First-principles data

Zn4SSe2Te in Pmm2, at 2 GPa
functional: Stillinger-Weber (force field)
volume: 23 Å³ per atom